Computed values

PtAg3 in Pm-3m, +2.25% biaxial strain in the (001) plane / r²SCAN / DOS within ~0.2 eV of E_F: 0.278 states/eV per atom / avg. Fermi velocity v_F: 10.04 10⁵ m/s / ΔE vs. the undeformed cell: 5.481 meV atom⁻¹ / mean biaxial stress (tension positive): 1.912 GPa
AgAl3 in Cmmm, #65, +1.6% uniaxial deformation along [010] / GGA-PBE / DOS within ~0.2 eV of E_F: 0.351 states/eV per atom
IrCo in R-3m, #166 / r2SCAN+rVV10 (remark: not the ground state) / DOS within ~0.2 eV of E_F: 1.138 states/eV per atom / avg. Fermi velocity v_F: 3.986 10⁵ m/s / spin polarization near the Fermi level: -48.05 % / largest on-site spin moment: 2.105 μB
SnPbGe2 in R3m, #160, +1% uniaxial deformation along [0001] / RPBE / DOS within ~0.2 eV of E_F: 0.148 states/eV per atom / ΔE vs. the undeformed cell: 0.671 meV atom⁻¹ / uniaxial tensile stress (negative in compression): 0.620 GPa
InC in P63/mmc / LDA / DOS within ~0.2 eV of E_F: 0.469 states/eV per atom / avg. Fermi velocity v_F: 6.461 10⁵ m/s
AuNiO2 in P6_3/mmc, #194, +1.5% uniaxial deformation along [1-100] / GGA-PBEsol / DOS within ~0.2 eV of E_F: 0.529 states/eV per atom / spin polarization near the Fermi level: 58.75 % / largest on-site spin moment: 0.652 μB / ΔE vs. the undeformed cell: 0.728 meV atom⁻¹ / uniaxial tensile stress (negative in compression): 1.726 GPa
Cu6AlGe in Pmm2, on the lattice of Cu6AlSn / GGA-PBEsol / DOS within ~0.2 eV of E_F: 0.295 states/eV per atom
Ti3MoIrCu5 in Amm2, at 8 GPa / r²SCAN / DOS within ~0.2 eV of E_F: 0.654 states/eV per atom
Ti2Ga in P6_3/mmc, #194, under 7.5 GPa / LDA / DOS within ~0.2 eV of E_F: 1.054 states/eV per atom
hcp elemental cadmium in P6_3/mmc, #194, under biaxial strain of -4.5% in the (10-10) plane / GGA-PBEsol / DOS within ~0.2 eV of E_F: 0.308 states/eV per atom / mean biaxial stress (tension positive): -3.485 GPa
titanium(III) nitride / TPSS / DOS within ~0.2 eV of E_F: 0.418 states/eV per atom / avg. Fermi velocity v_F: 7.141 10⁵ m/s
Ni2CuAg in F-43m, #216 / r²SCAN / DOS within ~0.2 eV of E_F: 1.028 states/eV per atom / avg. Fermi velocity v_F: 2.280 10⁵ m/s / spin polarization near the Fermi level: -66.20 % / largest on-site spin moment: 0.503 μB
AlIn3Sb2Bi2 in Fmm2, #42, +1% uniaxial deformation along [010] / GGA-PBE / DOS within ~0.2 eV of E_F: 0.307 states/eV per atom / ΔE vs. the undeformed cell: 0.247 meV atom⁻¹ / uniaxial tensile stress (negative in compression): 0.265 GPa
Ta2NbSe2Te4 in Cm, #8, -1.5% uniaxial deformation along [001] / optB88-vdW / DOS within ~0.2 eV of E_F: 0.438 states/eV per atom / ΔE vs. the undeformed cell: 0.738 meV atom⁻¹ / uniaxial tensile stress (negative in compression): -0.620 GPa
Nb4VN5 in P-6m2, #187 / revTPSS / DOS within ~0.2 eV of E_F: 0.125 states/eV per atom
Ag3CuNi2Sn2 in Pm, +2% uniaxial strain along [001] / LDA (remark: doubtful: the average over energy may be far from the value at the Fermi level itself, and can even change the other way) / DOS within ~0.2 eV of E_F: 0.460 states/eV per atom